Simulation summary

Rb3Y2BiSe6 [C2/m, no. 12] by r2SCAN+rVV10 => electron mass (at 10° from the normal to the ab plane) 0.63 m_e, electron mass (along b) 0.81 m_e, electron mass (at 10° from a) 0.92 m_e
SmRuGe [Pnma, no. 62] by DFT (r2SCAN) => electrons per atom (filled shells, Ge 4p) 2.7, band centre from the Fermi level (filled shells, Ge 4p) -3.04 eV